{"formula": "O interstitial near the o-Hf0.5Zr0.5O2(100)/a-SiO2 interface", "case": "on the amorphous SiO2 side of interface 1 at 1.2 Å, 1 O + 1 Si neighbours in the +2 state and 1 Hf + 1 Si in the -2 state", "xc": "HISS", "remark": "one site in one model; shallow levels aren't counted; includes a wider rearrangement of the stack; the defect moves or rebonds away from this site; its depth differs with its charge", "lowest-energy charge state with the Fermi level at the valence-band maximum of orthorhombic Hf0.5Zr0.5O2 [e]": 2, "favored charge state at E_F = E_C of orthorhombic Hf0.5Zr0.5O2 [e]": -2}